At the r²SCANh level, ordered BeSnAs1.5P0.5 [C2] shows a ΔH_f of -0.27 eV atom⁻¹. According to HSE06, Cu2CdCl4 [I-42m] has a ΔH_f of -0.89 eV atom⁻¹.